{"compound": "diamond (C)", "system": "substitutional Mg next to a H interstitial, charge 0, spin 1/2, about Cs symmetry, nucleus: C with 4 C at 1.47 to 1.56 Å, 1.47 Å from the atom with the most spin, mean of 2 alike", "method": "HSE06", "isotropic ¹³C hyperfine coupling constant [MHz]": -11.3, "dipolar ¹³C hyperfine coupling constant T (A∥ = a_iso + 2T) [MHz]": 2.04, "spin-up minus spin-down electron count in the atom's Voronoi cell [electrons]": 0.008, "integrated s spin density inside the atomic PAW sphere [electrons]": -0.002, "Np↑ − Np↓ in the atom's PAW sphere [electrons]": 0.001}
{"compound": "zinc-blende SiC", "system": "B-for-C substitution next to a B-for-C substitution, 3C polytype, charge -1, spin 1/2, about C2v symmetry, nucleus: C with 4 Si at 1.88 to 1.89 Å, 6.19 Å from the atom with the most spin, mean of 2 alike", "method": "DD-PBE0 on HSE06 geometries", "isotropic ¹³C hyperfine coupling constant [MHz]": 1.90, "dipolar ¹³C hyperfine coupling constant T (A∥ = a_iso + 2T) [MHz]": 1.30, "spin-up minus spin-down electron count in the atom's Voronoi cell [electrons]": 0.011}